compound, space group, functional, calculated band gap [eV]
BaMgCdAs2, "P3m1, No. 156", HSE06, 1.26
Hg(NH2)Br, Pmma, HSE06, 3.30